Relaxed structures from a DFT study of Li on Ga's site at the threading edge (a-type) dislocation in GaN (P63mc)

They can include metastable forms and reference structures, such as a clean host or a free molecule. Learned potentials proposed many of the starting structures, and made any amorphous part.

The defect in the dipole's cell (Ga339LiN340), relaxed in r2SCAN:
680
Lattice="27.1054 0 -0.0001 1.511 27.6512 -0.0001 0 0 10.3674" pbc="T T T"
Ga 16.186 1.615 0
Ga 19.518 1.556 0
Ga 22.858 1.603 0
Ga 12.819 1.768 0
Ga 26.246 1.751 0
Ga 2.555 1.932 0
Ga 9.427 1.945 0
Ga 4.122 4.733 0
Ga 7.867 4.753 0.001
Ga 17.972 9.806 0
Ga 21.073 9.769 0.001
Ga 24.166 9.846 0.002
Ga 14.91 9.948 -0.001
Ga 27.195 10.044 0.001
Ga 11.895 10.136 0
Ga 19.517 12.54 0
Ga 22.578 12.558 0.002
Ga 25.587 12.762 0.001
Ga 1.443 13.059 0
Ga 10.528 13.13 -0.001
Ga 4.452 13.269 -0.001
Ga 7.515 13.291 -0.001
Ga 26.976 15.769 0.002
Ga 12.086 15.87 0
Ga 2.893 15.977 0.003
Ga 9.05 16.019 0.002
Ga 5.969 16.059 0.002
Ga 19.649 18.096 0.028
Ga 16.747 18.423 0.002
Ga 25.316 18.48 0.005
Ga 13.714 18.61 0.001
Ga 1.263 18.686 0.004
Ga 4.374 18.798 0.003
Ga 7.509 18.818 0.002
Ga 10.631 18.75 0.002
Ga 12.353 21.447 -0.001
Ga 2.647 21.49 0
Ga 9.123 21.542 0
Ga 5.891 21.558 0
Ga 21.014 23.707 0.007
Ga 17.54 23.888 0.013
Ga 24.532 23.912 0.004
Ga 14.154 24.073 0
Ga 27.942 24.101 0.001
Ga 4.195 24.241 0
Ga 10.814 24.224 -0.001
Ga 7.508 24.282 -0.001
Ga 19.341 26.497 0.002
Ga 22.713 26.498 0.002
Ga 15.944 26.659 0.004
Ga 26.134 26.663 0.003
Ga 2.44 26.84 0.001
Ga 12.557 26.836 0.001
Ga 5.835 26.991 -0.001
Ga 9.178 26.989 -0.001
Ga 18.891 21.098 0.065
N 17.975 9.812 1.945
N 21.078 9.772 1.945
N 24.173 9.852 1.945
N 14.905 9.957 1.947
N 27.211 10.055 1.944
N 11.877 10.15 1.945
N 3.034 10.38 1.925
N 8.942 10.423 1.924
N 5.987 10.654 1.901
N 19.525 12.548 1.935
N 22.578 12.566 1.936
N 16.503 12.706 1.94
N 25.58 12.776 1.94
N 13.51 12.922 1.943
N 1.433 13.072 1.939
N 10.533 13.142 1.938
N 4.436 13.298 1.931
N 7.525 13.319 1.93
N 21.046 15.256 1.918
N 18.05 15.424 1.929
N 24.014 15.469 1.93
N 15.089 15.693 1.941
N 26.965 15.789 1.943
N 12.091 15.886 1.942
N 2.88 15.996 1.941
N 9.058 16.036 1.941
N 5.967 16.074 1.941
N 19.628 18.089 1.901
N 22.447 18.105 1.901
N 16.718 18.454 1.937
N 25.334 18.499 1.944
N 13.699 18.625 1.943
N 1.268 18.699 1.945
N 4.375 18.804 1.947
N 7.51 18.823 1.947
N 10.629 18.76 1.946
N 18.705 21.158 1.939
N 15.529 21.3 1.949
N 26.533 21.341 1.948
N 19.521 1.534 1.965
N 16.191 1.591 1.966
N 22.857 1.574 1.966
N 12.816 1.748 1.965
N 26.248 1.721 1.965
N 2.558 1.906 1.967
N 9.421 1.925 1.968
N 5.994 2.085 1.974
N 17.88 4.279 1.96
N 21.165 4.263 1.96
N 24.473 4.333 1.961
N 14.584 4.373 1.961
N 0.73 4.492 1.964
N 11.24 4.537 1.965
N 4.167 4.706 1.972
N 7.817 4.727 1.973
N 19.523 7.007 1.954
N 22.735 7.027 1.954
N 16.321 7.074 1.954
N 25.957 7.141 1.955
N 13.118 7.216 1.956
N 2.093 7.36 1.953
N 9.89 7.416 1.953
N 5.21 7.798 1.952
N 6.78 7.81 1.952
N 23.288 21.137 1.951
N 12.333 21.445 1.953
N 2.659 21.481 1.954
N 5.893 21.55 1.954
N 9.118 21.536 1.954
N 21.037 23.65 1.985
N 17.518 23.896 1.974
N 24.534 23.876 1.972
N 14.143 24.061 1.961
N 27.943 24.074 1.963
N 4.192 24.219 1.961
N 10.812 24.208 1.961
N 7.506 24.265 1.961
N 19.351 26.468 1.972
N 22.713 26.463 1.973
N 15.94 26.642 1.968
N 26.133 26.627 1.967
N 2.438 26.808 1.965
N 12.555 26.814 1.965
N 5.829 26.964 1.967
N 9.18 26.965 1.967
Ga 17.848 0.678 2.593
Ga 21.191 0.674 2.593
Ga 14.47 0.828 2.594
Ga 24.581 0.819 2.593
Ga 0.886 0.997 2.594
Ga 11.085 1.002 2.594
Ga 4.308 1.168 2.591
Ga 7.681 1.17 2.591
Ga 16.215 3.44 2.592
Ga 19.519 3.382 2.592
Ga 22.83 3.422 2.592
Ga 12.879 3.589 2.592
Ga 26.185 3.561 2.592
Ga 2.483 3.748 2.596
Ga 9.498 3.768 2.597
Ga 5.995 3.965 2.597
Ga 17.906 6.123 2.592
Ga 21.134 6.106 2.592
Ga 14.683 6.218 2.592
Ga 24.375 6.174 2.592
Ga 0.53 6.329 2.591
Ga 11.447 6.38 2.591
Ga 3.819 6.531 2.592
Ga 8.174 6.555 2.593
Ga 19.517 8.845 2.594
Ga 16.398 8.916 2.594
Ga 22.65 8.864 2.595
Ga 25.76 8.976 2.596
Ga 13.322 9.061 2.595
Ga 1.701 9.186 2.597
Ga 10.291 9.251 2.596
Ga 4.611 9.556 2.59
Ga 7.378 9.573 2.589
Ga 17.975 11.645 2.592
Ga 21.056 11.599 2.593
Ga 24.134 11.68 2.595
Ga 14.944 11.803 2.592
Ga 27.152 11.896 2.593
Ga 11.947 12.004 2.591
Ga 3.007 12.201 2.592
Ga 8.974 12.245 2.591
Ga 5.988 12.41 2.592
Ga 19.505 14.363 2.586
Ga 22.575 14.375 2.595
Ga 16.501 14.544 2.588
Ga 25.58 14.603 2.592
Ga 13.531 14.774 2.589
Ga 1.434 14.902 2.593
Ga 10.533 14.975 2.591
Ga 4.445 15.103 2.594
Ga 7.508 15.124 2.593
Ga 20.993 17.041 2.582
Ga 18.096 17.263 2.564
Ga 24.008 17.265 2.59
Ga 15.157 17.545 2.587
Ga 26.925 17.622 2.595
Ga 12.129 17.725 2.59
Ga 2.853 17.818 2.594
Ga 5.951 17.895 2.593
Ga 9.058 17.861 2.592
Ga 17.072 20.296 2.556
Ga 25.05 20.315 2.584
Ga 13.891 20.456 2.583
Ga 28.2 20.52 2.588
Ga 4.299 20.63 2.59
Ga 10.705 20.59 2.587
Ga 7.506 20.652 2.59
Ga 19.16 22.877 2.597
Ga 22.858 22.954 2.603
Ga 15.778 23.121 2.583
Ga 26.302 23.163 2.592
Ga 2.555 23.311 2.59
Ga 12.443 23.277 2.587
Ga 5.864 23.383 2.59
Ga 9.149 23.37 2.589
Ga 21.023 25.552 2.592
Ga 17.6 25.72 2.595
Ga 24.461 25.724 2.591
Ga 14.21 25.894 2.591
Ga 27.88 25.909 2.592
Ga 10.84 26.049 2.59
Ga 4.166 26.06 2.591
Ga 7.507 26.109 2.59
Ga 22.247 19.773 2.664
Li 19.575 19.738 2.761
N 17.91 6.128 4.546
N 21.128 6.113 4.546
N 14.708 6.218 4.545
N 24.35 6.18 4.545
N 0.449 6.321 4.541
N 11.532 6.366 4.542
N 3.562 6.49 4.522
N 8.436 6.511 4.522
N 19.515 8.841 4.538
N 16.401 8.906 4.538
N 22.644 8.86 4.538
N 13.34 9.044 4.537
N 25.744 8.966 4.536
N 1.663 9.167 4.532
N 10.332 9.226 4.533
N 4.539 9.541 4.502
N 7.453 9.558 4.502
N 17.967 11.629 4.531
N 21.057 11.59 4.532
N 24.143 11.669 4.533
N 14.938 11.784 4.534
N 27.158 11.882 4.534
N 11.943 11.982 4.535
N 3.003 12.195 4.524
N 8.979 12.239 4.524
N 5.989 12.375 4.512
N 19.501 14.344 4.519
N 22.591 14.362 4.524
N 16.495 14.528 4.528
N 25.589 14.597 4.53
N 13.521 14.751 4.534
N 1.441 14.892 4.532
N 10.525 14.963 4.533
N 4.451 15.087 4.529
N 7.5 15.108 4.529
N 21.049 17.004 4.501
N 18.095 17.245 4.505
N 23.989 17.288 4.515
N 15.16 17.523 4.533
N 26.913 17.614 4.537
N 12.127 17.713 4.537
N 2.85 17.81 4.537
N 5.947 17.889 4.537
N 9.052 17.852 4.537
N 21.798 19.882 4.518
N 17.162 20.256 4.532
N 24.915 20.307 4.537
N 13.92 20.455 4.545
N 28.164 20.523 4.546
N 4.287 20.636 4.546
N 10.71 20.592 4.545
N 7.502 20.657 4.545
N 17.845 0.703 4.56
N 21.195 0.701 4.56
N 14.47 0.853 4.558
N 24.583 0.85 4.556
N 0.885 1.026 4.558
N 11.085 1.027 4.558
N 4.312 1.202 4.562
N 7.675 1.202 4.562
N 19.519 3.398 4.553
N 22.829 3.442 4.553
N 16.215 3.457 4.553
N 12.887 3.604 4.554
N 26.177 3.582 4.553
N 2.47 3.763 4.561
N 9.511 3.78 4.561
N 5.995 4.025 4.574
N 20.252 19.856 4.576
N 19.217 22.956 4.574
N 22.851 22.962 4.572
N 15.792 23.132 4.556
N 26.288 23.171 4.559
N 2.549 23.33 4.553
N 12.445 23.294 4.552
N 5.86 23.4 4.551
N 9.146 23.386 4.551
N 21.032 25.587 4.569
N 17.605 25.746 4.563
N 24.463 25.755 4.558
N 14.21 25.919 4.557
N 27.878 25.937 4.557
N 4.167 26.088 4.557
N 7.505 26.131 4.556
N 10.835 26.075 4.557
Ga 4.885 7.715 5.086
Ga 7.111 7.733 5.087
Ga 16.186 1.615 5.184
Ga 19.518 1.556 5.184
Ga 22.858 1.604 5.184
Ga 12.819 1.769 5.184
Ga 26.246 1.752 5.184
Ga 2.555 1.932 5.183
Ga 9.427 1.945 5.183
Ga 5.996 2.119 5.181
Ga 17.88 4.294 5.182
Ga 21.161 4.28 5.182
Ga 14.59 4.387 5.18
Ga 24.466 4.352 5.181
Ga 0.711 4.506 5.178
Ga 11.262 4.546 5.178
Ga 4.122 4.733 5.184
Ga 7.867 4.753 5.185
Ga 19.521 7.013 5.182
Ga 22.72 7.033 5.182
Ga 16.332 7.077 5.181
Ga 25.912 7.143 5.18
Ga 13.165 7.213 5.178
Ga 1.947 7.351 5.18
Ga 10.042 7.404 5.18
Ga 17.972 9.807 5.184
Ga 21.073 9.769 5.185
Ga 24.166 9.846 5.186
Ga 14.91 9.948 5.183
Ga 27.195 10.044 5.185
Ga 11.896 10.136 5.183
Ga 3.013 10.377 5.179
Ga 8.969 10.42 5.179
Ga 5.99 10.578 5.168
Ga 19.517 12.541 5.184
Ga 22.579 12.557 5.188
Ga 16.497 12.698 5.182
Ga 25.588 12.762 5.185
Ga 13.503 12.903 5.182
Ga 1.443 13.059 5.184
Ga 10.529 13.13 5.183
Ga 4.452 13.269 5.183
Ga 7.515 13.291 5.183
Ga 21.036 15.246 5.187
Ga 18.055 15.429 5.176
Ga 24.016 15.457 5.187
Ga 15.086 15.673 5.18
Ga 26.977 15.769 5.186
Ga 12.086 15.87 5.183
Ga 2.893 15.977 5.187
Ga 9.05 16.019 5.185
Ga 5.969 16.059 5.185
Ga 19.653 18.103 5.174
Ga 22.414 18.086 5.206
Ga 16.751 18.426 5.175
Ga 25.322 18.479 5.194
Ga 13.715 18.611 5.183
Ga 1.265 18.686 5.189
Ga 4.375 18.798 5.186
Ga 7.509 18.818 5.185
Ga 10.632 18.75 5.185
Ga 18.886 21.115 5.169
Ga 23.217 21.156 5.203
Ga 15.602 21.284 5.174
Ga 26.491 21.337 5.186
Ga 12.354 21.447 5.18
Ga 2.648 21.49 5.184
Ga 9.124 21.541 5.183
Ga 5.891 21.557 5.183
Ga 21.013 23.711 5.199
Ga 17.535 23.898 5.191
Ga 24.536 23.921 5.194
Ga 14.154 24.074 5.183
Ga 27.944 24.102 5.186
Ga 4.195 24.242 5.184
Ga 10.814 24.224 5.183
Ga 7.508 24.282 5.183
Ga 19.342 26.498 5.186
Ga 22.714 26.499 5.185
Ga 15.942 26.662 5.187
Ga 26.135 26.665 5.186
Ga 2.441 26.84 5.185
Ga 12.557 26.836 5.184
Ga 5.835 26.991 5.183
Ga 9.178 26.989 5.183
N 19.521 1.534 7.149
N 16.191 1.59 7.15
N 22.857 1.575 7.15
N 12.817 1.747 7.149
N 26.249 1.724 7.148
N 17.88 4.279 7.144
N 21.165 4.264 7.144
N 24.473 4.334 7.145
N 14.584 4.373 7.145
N 0.731 4.493 7.147
N 11.24 4.537 7.148
N 19.523 7.008 7.137
N 22.734 7.028 7.138
N 16.321 7.075 7.138
N 25.956 7.143 7.139
N 13.119 7.215 7.139
N 2.093 7.361 7.136
N 9.891 7.416 7.137
N 5.211 7.798 7.135
N 6.78 7.809 7.136
N 17.976 9.815 7.129
N 21.078 9.776 7.129
N 24.171 9.855 7.129
N 14.905 9.957 7.13
N 11.877 10.15 7.129
N 27.211 10.054 7.128
N 3.034 10.379 7.108
N 8.942 10.423 7.108
N 5.987 10.654 7.085
N 19.526 12.557 7.119
N 22.574 12.576 7.121
N 16.504 12.706 7.123
N 25.581 12.776 7.124
N 13.509 12.921 7.127
N 1.434 13.071 7.122
N 10.533 13.141 7.122
N 4.436 13.297 7.114
N 7.525 13.319 7.114
N 21.039 15.286 7.104
N 18.049 15.428 7.11
N 24.021 15.472 7.118
N 15.087 15.69 7.124
N 26.97 15.786 7.127
N 12.09 15.885 7.126
N 2.883 15.994 7.125
N 9.058 16.036 7.124
N 5.968 16.073 7.125
N 19.575 18.101 7.091
N 22.484 18.131 7.1
N 16.701 18.446 7.116
N 25.357 18.502 7.129
N 13.691 18.626 7.126
N 1.279 18.698 7.13
N 4.379 18.804 7.13
N 7.51 18.823 7.13
N 10.626 18.76 7.129
N 18.597 21.159 7.107
N 23.46 21.178 7.12
N 15.503 21.301 7.128
N 26.568 21.341 7.136
N 12.323 21.448 7.134
N 2.671 21.483 7.137
N 9.116 21.537 7.137
N 5.896 21.551 7.137
N 14.141 24.062 7.145
N 27.95 24.079 7.146
N 4.195 24.221 7.145
N 10.811 24.209 7.144
N 7.507 24.267 7.144
N 2.44 26.811 7.148
N 12.555 26.814 7.148
N 2.559 1.907 7.151
N 9.421 1.925 7.152
N 5.994 2.085 7.158
N 4.167 4.706 7.156
N 7.817 4.727 7.157
N 21.037 23.645 7.172
N 17.517 23.888 7.155
N 24.551 23.901 7.156
N 19.351 26.465 7.157
N 22.714 26.465 7.156
N 15.941 26.639 7.152
N 26.137 26.635 7.15
N 5.83 26.965 7.15
N 9.18 26.966 7.15
Ga 19.901 19.925 7.68
Ga 22.128 19.957 7.677
Ga 17.848 0.676 7.777
Ga 21.191 0.676 7.776
Ga 14.471 0.827 7.778
Ga 24.583 0.824 7.777
Ga 0.887 0.999 7.778
Ga 11.085 1.002 7.778
Ga 4.308 1.169 7.775
Ga 7.681 1.17 7.775
Ga 16.215 3.439 7.776
Ga 19.518 3.382 7.776
Ga 22.83 3.423 7.776
Ga 12.879 3.589 7.776
Ga 26.186 3.563 7.776
Ga 2.484 3.749 7.78
Ga 9.498 3.768 7.78
Ga 5.996 3.965 7.781
Ga 17.906 6.123 7.776
Ga 21.134 6.106 7.776
Ga 14.683 6.218 7.775
Ga 24.374 6.175 7.776
Ga 0.53 6.33 7.775
Ga 11.448 6.379 7.774
Ga 3.82 6.531 7.776
Ga 8.174 6.554 7.777
Ga 19.518 8.847 7.778
Ga 16.399 8.917 7.778
Ga 22.649 8.866 7.779
Ga 25.758 8.978 7.78
Ga 13.322 9.06 7.778
Ga 1.701 9.186 7.781
Ga 10.291 9.25 7.78
Ga 4.611 9.555 7.774
Ga 7.378 9.573 7.773
Ga 17.977 11.648 7.776
Ga 21.055 11.604 7.777
Ga 24.132 11.686 7.779
Ga 14.945 11.802 7.776
Ga 27.152 11.895 7.777
Ga 11.947 12.003 7.775
Ga 3.007 12.2 7.776
Ga 8.974 12.245 7.775
Ga 5.988 12.41 7.775
Ga 19.507 14.374 7.773
Ga 22.572 14.391 7.776
Ga 16.501 14.542 7.772
Ga 25.582 14.604 7.776
Ga 13.528 14.771 7.773
Ga 1.437 14.9 7.777
Ga 10.533 14.974 7.775
Ga 4.446 15.101 7.778
Ga 7.508 15.124 7.777
Ga 21.025 17.082 7.76
Ga 18.058 17.248 7.771
Ga 24.01 17.286 7.775
Ga 15.14 17.539 7.771
Ga 26.934 17.62 7.778
Ga 12.123 17.723 7.774
Ga 2.859 17.816 7.778
Ga 5.953 17.894 7.777
Ga 9.056 17.86 7.776
Ga 16.996 20.268 7.775
Ga 25.071 20.316 7.782
Ga 13.872 20.457 7.768
Ga 28.215 20.521 7.773
Ga 4.305 20.631 7.774
Ga 10.7 20.59 7.772
Ga 7.506 20.652 7.773
Ga 19.155 22.905 7.788
Ga 22.892 22.942 7.779
Ga 15.77 23.118 7.769
Ga 26.309 23.161 7.77
Ga 2.559 23.312 7.773
Ga 12.44 23.278 7.771
Ga 5.865 23.384 7.773
Ga 9.148 23.371 7.773
Ga 21.028 25.55 7.777
Ga 17.6 25.717 7.78
Ga 24.467 25.735 7.778
Ga 14.209 25.894 7.776
Ga 27.882 25.912 7.776
Ga 4.166 26.061 7.775
Ga 7.507 26.109 7.774
Ga 10.84 26.05 7.774
N 17.845 0.701 9.744
N 21.195 0.7 9.744
N 24.583 0.849 9.741
N 14.471 0.851 9.741
N 0.885 1.026 9.742
N 11.085 1.027 9.742
N 4.312 1.202 9.746
N 7.675 1.202 9.746
N 19.518 3.398 9.737
N 22.829 3.442 9.737
N 16.215 3.456 9.737
N 12.887 3.603 9.738
N 26.177 3.582 9.737
N 2.47 3.763 9.744
N 9.511 3.779 9.745
N 17.91 6.127 9.729
N 21.128 6.113 9.729
N 14.708 6.218 9.728
N 24.35 6.179 9.728
N 0.449 6.321 9.725
N 11.532 6.366 9.725
N 3.562 6.49 9.705
N 8.436 6.511 9.706
N 19.515 8.84 9.722
N 16.401 8.906 9.721
N 22.644 8.86 9.722
N 13.34 9.044 9.72
N 25.743 8.966 9.72
N 1.663 9.167 9.716
N 10.332 9.226 9.717
N 4.539 9.54 9.686
N 7.453 9.558 9.686
N 17.966 11.629 9.715
N 21.056 11.589 9.715
N 24.142 11.669 9.716
N 14.938 11.784 9.718
N 27.158 11.881 9.718
N 11.943 11.982 9.719
N 3.003 12.195 9.708
N 8.979 12.239 9.708
N 5.989 12.375 9.696
N 19.499 14.343 9.703
N 22.588 14.362 9.705
N 16.495 14.527 9.71
N 25.589 14.596 9.715
N 13.52 14.751 9.718
N 1.441 14.892 9.717
N 10.525 14.963 9.716
N 4.451 15.087 9.713
N 7.5 15.108 9.713
N 21.036 17.004 9.67
N 18.09 17.243 9.695
N 23.986 17.286 9.706
N 15.156 17.521 9.716
N 26.912 17.615 9.722
N 12.126 17.713 9.721
N 2.849 17.81 9.722
N 5.946 17.889 9.721
N 9.051 17.852 9.721
N 20.246 19.849 9.711
N 21.807 19.861 9.727
N 17.152 20.251 9.73
N 24.911 20.31 9.745
N 13.917 20.455 9.729
N 28.164 20.523 9.733
N 4.287 20.636 9.73
N 10.709 20.592 9.729
N 7.502 20.657 9.729
N 15.792 23.131 9.738
N 26.289 23.172 9.74
N 2.549 23.33 9.737
N 12.445 23.293 9.736
N 5.86 23.4 9.735
N 9.146 23.386 9.735
N 17.607 25.739 9.746
N 24.462 25.753 9.746
N 14.21 25.918 9.741
N 27.878 25.937 9.741
N 4.167 26.088 9.741
N 7.505 26.132 9.739
N 10.835 26.075 9.741
N 5.995 4.025 9.757
N 19.222 22.938 9.75
N 22.852 22.955 9.753
N 21.032 25.586 9.753
Ga 4.885 7.715 10.27
Ga 7.111 7.733 10.271
Ga 22.4 18.107 10.338
Ga 5.996 2.119 10.364
Ga 17.879 4.293 10.366
Ga 21.161 4.28 10.366
Ga 14.59 4.387 10.364
Ga 24.466 4.352 10.364
Ga 0.711 4.506 10.362
Ga 11.262 4.546 10.361
Ga 19.521 7.012 10.366
Ga 22.72 7.033 10.365
Ga 16.332 7.076 10.365
Ga 25.912 7.143 10.364
Ga 13.165 7.213 10.362
Ga 1.947 7.351 10.364
Ga 10.042 7.404 10.363
Ga 3.013 10.377 10.363
Ga 8.969 10.42 10.362
Ga 5.99 10.578 10.351
Ga 16.497 12.697 10.366
Ga 13.503 12.903 10.366
Ga 21.034 15.251 10.366
Ga 18.054 15.427 10.366
Ga 24.013 15.458 10.364
Ga 15.085 15.672 10.365
Ga 23.164 21.129 10.36
Ga 15.6 21.285 10.365
Ga 26.485 21.338 10.361
